Simulation summary

compound, space group, method, remark, result
Zr6P2S, C2/m, r2SCAN, "metallic, and in good metals electrons carry most of the heat", "ratio of bulk to shear moduli (K/G) 1.98; speed of longitudinal sound waves 6.01 km/s; transverse acoustic velocity 3.30 km/s; average elastic wave velocity v_m 3.68 km/s; Debye temperature 407 K; κ_L,min 0.97 W m-1 K-1"
Li4MnBr6F, F-43m, r2SCAN+U+rVV10, -, magnetic moment 0.3 Bohr magnetons per atom
TiCuSn, I4/mmm, r2SCAN, -, n(Sn 5p) per atom summed over filled states 3.2; E_F-referenced center of mass of the occupied Sn 5p partial DOS -3.10 eV
Fr2RbVF6, R-3m, HSE06, -, max. abs. magnetic moment per V atom (within atomic spheres) 1.55 Bohr magnetons